Calculated properties

crystal & space group & method & result \\
\hline
Cs$_2$MnZnF$_6$ (cesium manganese zinc fluoride) & Fm-3m & r2SCAN+rVV10 & calculated widest band gap in the vicinity of the Fermi level 3.183 eV; calculated HOMO-LUMO gap 3.183 eV \\
kappa-Mo$_4$Zr$_9$O$_3$ & - & HSE06 & electronic DOS in a window of about ±0.4 eV centered on the Fermi energy 0.478 states/eV per atom \\